Compound  Space group  System  Theory  Remark  Result  lab value
BiBaAsO₆  #149  using the SrBiAsO₆ cell parameters  r²SCAN+D3(BJ)  -  low-frequency dielectric constant 11.9  -
TlSbF₆  #12  biaxial ε∥ = +1%, (001) plane  GGA-PBEsol  -  atomic volume 19.7 Å^3/atom  -
L12-ordered PtFe₃  -  biaxial ε∥ = -3%, (111) plane  r²SCAN+SOC  -  electronic DOS in a window of about ±0.2 eV centered on the Fermi energy 0.769 states/eV per atom; largest atomic spin magnetic moment 3.000 μB; magnitude of the largest atomic orbital magnetic moment 0.085 μB  unstrained PtFe3 (ordered fcc, Pm-3m): ordered moment = 2.7 μB (for Fe)
GaInSb₂O₈  #2  -  AM05  -  hole effective mass mh* harmonically averaged over directions 1.474 m₀  -
RhAsSe  #198  -  LDA  -  lowest ω_opt(Γ) (< 0 if imaginary) 125.0 cm⁻¹; mean electronic dielectric constant ε∞ 20.79; n∞ (orientational average) 4.560; optical birefringence (extraordinary minus ordinary) 0.000  -
Al₃As₂Sb  #156  under 2 GPa pressure  r²SCAN  without LO-TO splitting  highest optical phonon frequency at Γ 393 cm⁻¹  -
CdPbS₂  #166  -  r²SCAN  -  lattice parameter along the a axis 4.035 angstrom; unit-cell parameter c 19.83 angstrom; ρ_calc 6.837 g/cc; mean nearest-neighbour distance 2.809 angstrom  -
Sr₃Ra₃S₂O₄  #2  -  PET-MAD-S 1.6 (machine-learned potential)  -  atomic volume 26.1 Å^3/atom  -